DFT results

Task: estimate the r²SCAN+rVV10 result for a slab model of the orthorhombic Pca21 HfO$_{2}$ (011) surface (free-standing, 8 cation layers) (1×2 slab, polar c axis, OH⁻ and H⁺ adsorbed on the positive and negative faces respectively, 1 of each per 74 Å² cell) (remark: not checked against measurements).
Answer: parent-crystal ΔE vs. bulk monoclinic (P21/c) 44.8 meV per cation

Task: estimate the LDA on r²SCAN+rVV10 geometries result for a free-standing (001) film of 8 cation layers cut from tetragonal (P42/nmc) Hf0.5Zr0.5O2 (indexed on a 3.6 × 3.6 × 5.2 Å cell, Hf and Zr in alternate planes, with 2 × (O replaced by 2 F) on each face per 26 Å² cell) (remark: not checked against measurements).
Answer: parent-crystal ΔE vs. bulk monoclinic (P21/c) 84.5 meV per cation

Task: estimate the r²SCAN+rVV10 result for a free-standing (001) film of 6 cation layers cut from polar orthorhombic (Pca21) ZrO2 (polar axis c, with 1 HCl taken up on each face per 27 Å² cell, faces named by its polarization as cut) (remark: not checked against measurements).
Answer: parent-crystal ΔE vs. bulk monoclinic (P21/c) 34.8 meV per cation